Calculated properties

When VNbTaO6 (P42nm) (spins alternating (001) planes) is calculated with r2SCAN, the lattice constant a is 4.776 Å, the lattice constant c is 9.085 Å, the density is 6.745 g/cm³ and the mean distance to the nearest neighbour is 1.995 Å.
We ran MACE-MPA-0+D3(BJ) (machine-learned potential) on In3AlAs2Sb2 (P-4m2) (+3.6% uniaxial strain along [100], other dimensions held) and found that its energy relative to the unstrained cell is 10.27 meV/atom and its uniaxial stress, positive in tension is 3.010 GPa.
We ran r2SCAN on Sc₄SeO₂ (R3̄m) and found that its formation energy is -2.2 eV/atom.
When MnFe8Pt2Pd (Amm2) (+4.5% shear strain between [001] and [010]) is calculated with PBEsol (remark: not the ground state; doubtful: the cells may differ in a second way, such as a distortion that only some of them made, so their differences needn't come from the stated change), the density of states within about 0.4 eV of the Fermi level is 1.206 states/eV per atom.
We ran r2SCAN on BaSrHfS₄ (Cmcm) (remark: doubtful) and found that its mean electron effective mass is 0.27 m_e.
When NiFe₃O₆ (Cmmm) (-4.5% uniaxial strain along [001]) is calculated with r2SCAN, the longest distance from Fe to its first shell of neighbours is 1.920 Å and the mean transverse strain is 1.248 %.
We ran r2SCAN+SOC on Cs₂CrClBr₅ (I4mm) (spins alternating (110) planes) and found that its theoretical band gap is 0.0 eV.
We ran MACE-MPA-0 (machine-learned potential) on Ba₂SrInO (P4/mmm) and found that its elastic constant C44 is 29.79 GPa, its Poisson's ratio (Hill average) is 0.243, its longitudinal speed of sound in a polycrystal is 3.507 km/s, its transverse speed of sound in a polycrystal is 2.043 km/s and its elastic Debye temperature is 211.9 K.